First-principles data

transition-state theory on r2SCAN+rVV10 gives the reaction Mo(MeCp)(CO)2(NO) → Mo(MeCp)(CO)(NO)* + CO (Mo(MeCp)(CO)2(NO) = dicarbonyl(methylcyclopentadienyl)(nitrosyl)molybdenum) at a full inhibitor layer of (dimethylamino)trimethylsilane (bound by SiMe3(NMe2) + H* → SiC3H9* + C2H7N; 2.8 per nm²) on amorphous SiO₂ surface with an OH density of 4.1 nm⁻² (surface cell area 1.45 nm², p = 10 Pa) (remark: not checked against measurements; one patch of a glass that a learned potential made; the slab has a lower form; with estimated vibrations) a log10 of the net rate per site in s⁻¹ at 150 °C, ignoring competing reactions of -24.1, a log10 of the net rate per site in s⁻¹ at 250 °C, ignoring competing reactions of -19.9 and a log10 of the net rate per site in s⁻¹ at 350 °C, ignoring competing reactions of -17.0.

transition-state theory on r2SCAN+rVV10 gives the reaction [C4H9S]* + Mo(NtBu)2(NMe2)2 → NMe2* + [C4H9S]Mo(NtBu)2(NMe2) (Mo(NtBu)2(NMe2)2 = bis(tert-butylimido)bis(dimethylamido)molybdenum) at a full inhibitor layer of butanethiol (bound by BuSH → C4H9S* + ½ H2; 6.1 per nm²) on bare W(110) surface (surface cell area 1.48 nm², p = 10 Pa) (remark: not checked against measurements; an inhibitor lifts off the surface, over an unknown barrier; from a constrained structure, not a true saddle; the final products' energy is unknown; with estimated vibrations) a log10 of the net rate per site in s⁻¹ at 150 °C, ignoring competing reactions of -103.2, a log10 of the net rate per site in s⁻¹ at 250 °C, ignoring competing reactions of -84.7 and a log10 of the net rate per site in s⁻¹ at 350 °C, ignoring competing reactions of -72.2.

transition-state theory on HSE06-D3(BJ)//r2SCAN+rVV10 gives the reaction Cl* + Hf(NMe2)4 → NMe2* + HfCl(NMe2)3 (Hf(NMe2)4 = tetrakis(dimethylamido)hafnium) on chlorinated monoclinic HfO2(-111), with 2.3 terminal Cl and 6.9 bridging Cl per nm² (1.31 nm² cell, gas at 10 Pa) (remark: not checked against measurements; includes the strain of a crowded layer) an E_A (Arrhenius) for volatile product desorption at 250 °C of 0.70 eV and a log10 of the rate coefficient for desorption of the gaseous product in s⁻¹ at 250 °C of 11.1.

optB88-vdW//r2SCAN+rVV10 gives tricarbonyl(trimethylenemethane)ruthenium adsorbed on a full inhibitor layer of aniline (bound by aniline → C6H6N* + ½ H2; 4.0 per nm²) on Ru(0001)-(2×2)-O (0.25 ML, hcp sites) (surface cell area 1.76 nm²) (remark: not checked against measurements) an energy change on adsorption of the intact molecule (negative if bound) of -0.63 eV.

r2SCAN+rVV10 predicts that Mo(CO)6 adsorbed on a full inhibitor layer of methanesulfonic acid (bound by MeSO3H → CH3SO3* + ½ H2; 5.6 per nm²) on clean TiN (100) facet (surface cell area 1.78 nm²) (remark: not checked against measurements) has an energy change on adsorption of the intact molecule (negative if bound) of -0.36 eV.

rev-vdW-DF2//r2SCAN+rVV10 gives the reaction [C6H6N]* + MoO2Cl2 → Cl* + [C6H6N]MoO2Cl at a full inhibitor layer of aniline (bound by aniline → C6H6N* + ½ H2; 3.7 per nm²) on bare Cu(110) (1.08 nm² cell) (remark: not checked against measurements) an overall reaction energy, separated reactants to separated products of -0.27 eV.

ωB97M-V//r2SCAN+rVV10 predicts that the reaction [C6H5O]* + Hf(NMe2)4 → NMe2* + [C6H5O]Hf(NMe2)3 (Hf(NMe2)4 = tetrakis(dimethylamido)hafnium) at a full inhibitor layer of phenol (bound by phenol → C6H5O* + H*; 1.7 per nm²) on amorphous Si3N4 with 4.3 NH2 and 4.3 NH per nm² (1.16 nm² cell) (remark: not checked against measurements; its edge-sharing tetrahedra may be unusually reactive; one patch of a glass that a learned potential made; the slab has a lower form) has a reaction energy before product desorption, relative to the separated reactants of -1.05 eV and an overall reaction energy, separated reactants to separated products of -0.05 eV.